Simulation summary

SnNb2O6 [C2/c] by r²SCAN => Pugh's ratio B/G 1.90, longitudinal sound velocity 5.79 km/s, sound velocity v_T (shear mode) 3.22 km/s, v_m 3.59 km/s, Debye temperature 454 K, κ_L,min 1.2 W/mK
CaPdZn2Si [Imm2] by r²SCAN => ε_2^inter(3 eV) 6.8, ε_2^inter(5 eV) 6.7
Cs2PuBr5Cl [Cm] by r2SCAN+U => avg. Bader charge (Cs) 0.88 e, avg. Bader charge (Pu) 2.12 e, avg. Bader charge (Br) -0.64 e, avg. Bader charge (Cl) -0.68 e
Y6SbP2S3 [C2/m] by r²SCAN => maximum ρλ over the transport axes 32.1 ×10⁻¹⁶ Ω m²
Y2NiAl4Si2 [I4/mmm] by r²SCAN => C11 192 GPa, C12 57.6 GPa, C13 48.8 GPa, C33 220 GPa, C44 66.7 GPa, C66 78.2 GPa
Sc5Mg2Pd2Ga [P4/mbm] by r²SCAN => reflectance at 450 nm 51 %, reflectance at 550 nm 55 %, reflectance at 633 nm 55 %, reflectance at 650 nm 55 %
C18H54B2P2Si4 [P-1] by r2SCAN+rVV10 => average QTAIM atomic volume of Si 4.6 Å^3, average QTAIM atomic volume of B 4.0 Å^3, average QTAIM atomic volume of C 13.5 Å^3, average QTAIM atomic volume of P 10.3 Å^3, average QTAIM atomic volume of H 7.4 Å^3
KCuGaF6 [P21/c] by r²SCAN => electron DOS mass m_de 11 m_e, electron effective density of states (Nc) at 300 K 9.1e+20 cm^-3, energy separation to the next conduction band of the same spin 0.00 eV, hole effective mass 48 m_e, hole density-of-states effective mass 17 m_e, effective valence band density of states (300 K) 1.8e+21 cm^-3
Na3GdBr3Cl3 [R3] by r2SCAN+rVV10 => net magnetic moment μ 0.7 μB/atom
ScAgSn [P63mc] by r²SCAN => rigidity modulus 42.2 GPa, Young's modulus (Y) 108 GPa, ν 0.28, theoretical density 6.99 g cm⁻³, bulk modulus B 82.0 GPa, universal elastic anisotropy index 0.18
Y3Fe5O12 [Ia-3d] by HSE => theoretical smallest direct gap 3.35 eV; vs experimental value: band gap = 3.0 eV
C22H18Cu4I4N4S2 [P-1] by r2SCAN+rVV10 => conduction-band mass along the layers 16 m_e, electron DOS mass m_de 11 m_e, electron effective density of states (Nc) at 300 K 8.7e+20 cm^-3, energy separation between the two lowest conduction bands 0.21 eV, hole effective mass 4.4 m_e, in-plane hole mass 3.0 m_e